Calculated properties

MoW3S8 (R3m), sheet, 1 layer
functional: r2SCAN+D3(BJ)
mean nearest-neighbour distance: 2.404 angstrom
vertical height h between the lowest and highest atoms: 3.121 angstrom
a: 6.345 angstrom

ordered Mg0.5Zn0.5 (Pmma)
functional: PBE
density: 4.139 g/cm3
mean nearest-neighbour distance: 2.851 angstrom
average distance from Mg to its 12 nearest neighbors: 2.961 angstrom
average distance from Zn to its 12 nearest neighbors: 2.942 angstrom

WNbSe2Te2 (P3m1)
functional: PBE+D3(BJ)
a: 3.451 angstrom
c lattice constant: 13.20 angstrom

GaAl4As4Sb (11-20) (R3m), thickness t = 6.2 Å
functional: PET-MAD-S 1.6 (machine-learned potential)
surface energy γ: 0.8 J/m2

W2MoSi6 (C222), Nb replacing Mo, 1/4 substitution
functional: SevenNet-0 (machine-learned potential)
energy of substitution: -0.2 eV

lanthanum yttrium oxide (010) (P2_1/m), thickness t = 5.7 Å
functional: LDA
IP: 4.2 eV

ordered Cd0.75Hg0.25Te (P-43m)
functional: PBEsol
volume: 34 Å^3/atom

AlB2-type zirconium diboride, neutral N interstitial, 24-atom supercell
functional: r2SCAN
maximum host-atom displacement: 0.430 angstrom